Computed values

CdZn<sub>5</sub>SSe<sub>5</sub> in Pm by DFT (LDA) => directional harmonic mean hole mass ⟨1/m<sub>h</sub>*⟩⁻¹ 0.217 m0